Computed values

monoclinic zirconium dioxide (P21/c), pair made of Sr substituting for Zr and Ta substituting for Zr (SrZr–TaZr), charge 0, spin 1/2, about C1 symmetry, nucleus: Zr with 7 O at 2.04 to 2.31 Å, 3.91 Å from the atom with the most spin; DFT-HSE06 (remark: this charge is never the stable one; the isotropic part lacks core polarization); b(⁹¹Zr) (axial hf coupling, A∥ = a + 2b): -3.49 MHz